First-principles data

amorphous SiO2 with 4.1 OH per nm², reaction O-[C3H9Si]* + WCl5 → O-WCl4* + [C3H9Si]Cl at a full inhibitor layer of (dimethylamino)trimethylsilane (bound by SiMe3(NMe2) + H* → SiC3H9* + C2H7N; 2.8 per nm²), 1.45 nm² cell, gas at 10 Pa by transition-state theory on rev-vdW-DF2//r2SCAN+rVV10 (remark: not checked against measurements; one patch of a glass that a learned potential made; the slab has a lower form; with estimated vibrations) → Arrhenius activation energy of the reaction from the adsorbed state at 400 °C 1.89 eV, log10 of the surface reaction rate constant relative to the adsorbed state, k in s⁻¹, T = 400 °C -1.5, base-10 logarithm of the reverse rate coefficient in s⁻¹ at 400 °C 7.1, log10 of the reaction probability per impingement at T = 400 °C -15.9